Calculated properties

crystal & space group & case & functional & remark & result \\
\hline
indium gallium telluride InGa$_{5}$Te$_{6}$ & Cm & - & HSE06@PBE & - & calculated band gap 0.87 eV \\
zirconium titanium indium carbide ZrTiInC & P-6m2 & - & PET-OMat-S (machine-learned potential) & without LO-TO splitting & highest zone-center phonon 578 cm⁻¹ \\
AlB$_{2}$N$_{2}$P & P3m1 & - & PBEsol & without LO-TO splitting & highest zone-center phonon 980 cm⁻¹ \\
ruthenium cobalt palladium silicide RuCo$_{2}$PdSi$_{8}$ & Pmmm & 12 GPa & PBE & - & density of states within about 0.4 eV of the Fermi level 0.285 states/eV per atom \\